Simulation summary

(012) CdSiAsP surface (I2_12_12_1) by r²SCAN -> E_surf 0.72 J/m²
(110) Ra2AuScO4 surface (P4/mmm) by r²SCAN (remark: may be polar) -> E_surf 1.73 J/m²
(101) AgIn2AsSe2 surface (Cc) by r²SCAN -> E_surf 0.38 J/m²
(111) TiCuGa2 surface (P4/mmm) by r²SCAN -> E_surf 1.67 J/m²
(213) Ag2BeGeSe4 surface (I-42m) by r2SCAN+rVV10 (remark: may be polar) -> E_surf 0.53 J/m²
(110) TiOF surface (P4/mmm) by r²SCAN -> E_surf 0.97 J/m²
(10-11) BaAu4Zn6 surface (P-6m2) by r²SCAN -> E_surf 0.83 J/m²
(110) Ni2MnGa surface (Fm-3m) by r²SCAN -> E_surf 1.65 J/m²
CuAg (P4/nmm), (001) surface by r²SCAN -> E_surf 1.00 J/m²
(021) Zr3InC surface (Cmcm) by r²SCAN -> E_surf 1.86 J/m²
TaMn (Pm-3m), (211) surface, no spin by PBEsol -> E_surf 3.52 J/m²
(001) Ca2Cu surface (Pnma) by optB88-vdW -> E_surf 0.47 J/m²
(0001) BePt17O36 surface (P-3m1) by r2SCAN+rVV10 -> E_surf 0.23 J/m²
CuZr3(P2O7)4 (P1), (100) surface by r²SCAN -> E_surf 0.65 J/m²
(110) UFeIr2 surface (P4/mmm) by r²SCAN -> E_surf 2.20 J/m²
GdCd2Sn (P4/mmm), (111) surface by r²SCAN -> E_surf 0.87 J/m²
(101) tetragonal Nb5Ge3 surface by r²SCAN -> E_surf 1.94 J/m²
ZnZr8N4 (I4/m), (110) surface by PBEsol -> E_surf 1.92 J/m²
(010) Zr2TiO6 surface (Pbcn) by r2SCAN+rVV10 -> E_surf 1.54 J/m²
(111) thortveitite-type Zn2V2O7 surface by r2SCAN+rVV10 -> E_surf 0.84 J/m²
(211) In2SbP surface (I-42d) by r²SCAN -> E_surf 0.62 J/m²
(110) MgInGaTe4 surface (I-4) by r²SCAN (remark: may be polar) -> E_surf 0.45 J/m²
(001) LaIn3I6 surface (P2_1/c) by r2SCAN+rVV10 -> E_surf 0.15 J/m²
(100) Cu16Al15SbSe16S16 surface (C2) by r²SCAN (remark: perhaps lowered by a distortion) -> E_surf 1.09 J/m²
(100) A15 Mo3Os surface (Pm-3n) by r2SCAN+rVV10 -> E_surf 3.47 J/m²
Sr3Ag2 (R-3), (11-20) surface by r²SCAN -> E_surf 0.50 J/m²
(30-31) BaPd2Au3 surface (P6/mmm) by r²SCAN -> E_surf 1.04 J/m²
(10-1) Sr2SiTe2Se2 surface (P2_1/m) by r²SCAN -> E_surf 0.22 J/m²
(100) CuMg7Sc16O32 surface (P-43m) by r²SCAN -> E_surf 1.35 J/m²
(11-21) KAg2In3 surface (P6/mmm) by r²SCAN (remark: perhaps lowered by a distortion) -> E_surf 0.51 J/m²
(010) Bi17W3O34 surface (P1) by r²SCAN (remark: perhaps lowered by a distortion) -> E_surf 0.47 J/m²
(211) Heusler Pd2HfAl surface by r²SCAN (remark: perhaps lowered by a distortion) -> E_surf 1.78 J/m²